Computed values

PET-OMat-S (machine-learned potential) predicts that CoPtZnO4 (Imma) has a shear modulus (Hill average) of 49.97 GPa, a Young's modulus (Hill average) of 133.4 GPa, a Poisson's ratio (Hill average) of 0.335, a longitudinal speed of sound in a polycrystal of 5.048 km/s, a transverse speed of sound in a polycrystal of 2.517 km/s and an elastic Debye temperature of 372.2 K. MACE-MPA-0 (machine-learned potential) gives Sr2MgGa2As4 (C2/m) a shear modulus (Hill average) of 19.25 GPa, a Young's modulus (Hill average) of 50.12 GPa, a Poisson's ratio (Hill average) of 0.301, a longitudinal speed of sound in a polycrystal of 3.739 km/s, a transverse speed of sound in a polycrystal of 1.994 km/s and an elastic Debye temperature of 228.8 K. EAM (force field) gives CoCu5 (P2/m) a shear modulus (Hill average) of 52.46 GPa, a Young's modulus (Hill average) of 139.2 GPa, a Poisson's ratio (Hill average) of 0.326, a longitudinal speed of sound in a polycrystal of 4.781 km/s, a transverse speed of sound in a polycrystal of 2.428 km/s and an elastic Debye temperature of 356.7 K. PET-OMAD-S (machine-learned potential) gives RbYBiH (R3m) a shear modulus (Hill average) of 7.56 GPa, a Young's modulus (Hill average) of 19.45 GPa, an elastic constant C11 of 26.82 GPa, an elastic constant C12 of 11.83 GPa, an elastic constant C13 of 7.86 GPa and an elastic constant C33 of 28.23 GPa.